Calculated properties

compound; system; functional; remark; ΔEa vs Ni self-diffusion, vacancy hop (barrier difference − binding) [eV]
Zn atom occupying an Ni site in amorphous Ni50Ta50; mean over sites; PBEsol on r2SCAN geometries; "the same calculation in r2SCAN missed its lab check; a learned potential made the glass; only 2 sites gave a value; sites were chosen for an easy hop of the host's atom"; 0.01
Si on Ni's site in amorphous Ni60Nb40; mean over sites; PBEsol on r2SCAN geometries; "the same calculation in r2SCAN missed its lab check; a learned potential made the glass; only 2 sites gave a value; sites were chosen for an easy hop of the host's atom"; -0.14